{"compound": "amorphous InGaZnO4 (cooled at 3 K/ps)", "system": "In atom (bonded to 5 O; to 6 O without the defect; 3.10 Å from the defect) at interstitial H (charge +1; as a hydroxyl; nearest metals Ga at 2.3 Å, Ga at 2.6 Å, In at 2.8 Å, In at 3.1 Å and In at 3.1 Å)", "method": "LAK on r²SCAN geometries", "remark": "such values missed their lab check, which had only other elements; a learned potential made the glass", "quadrupole coupling C_Q of ¹¹⁵In [MHz]": -216}
{"compound": "amorphous SiO2 with 4.1 OH per nm²", "system": "reaction [C2H3O2]* + Mo(CO)6 → [C2H3O2]Mo(CO)5* + CO at a full inhibitor layer of acetic acid (bound by AcOH + OH* → C2H3O2* + H2O; 3.4 per nm²), less one molecule per cell,, 1.45 nm² cell, gas at 10 Pa", "method": "transition-state theory on r²SCAN+rVV10", "remark": "not checked against measurements; one patch of a glass that a learned potential made; the slab has a lower form; with estimated vibrations", "log10 of the net rate per site in s⁻¹, ignoring competing reactions (150 °C)": -9.8, "log10 of the net rate per site in s⁻¹, ignoring competing reactions (250 °C)": -7.8, "log10 of the net rate per site in s⁻¹, ignoring competing reactions (350 °C)": -6.4}